We ran rev-vdW-DF2 on the reaction Ta((CH3)3CN)(N(CH3)2)N* → Ta((CH3)3CN)N* + N(CH3)2* on N-terminated ε-TaN(10-11) and found that its transition-state Ta–N bond length for the bond being broken is 2.85 angstrom, its magnitude of the imaginary frequency at the transition state in the rigid-slab approximation is 114 1/cm, its q_ads(TS), net Bader charge is -0.90 e and its zero-point energy correction to the forward activation energy is -0.03 eV.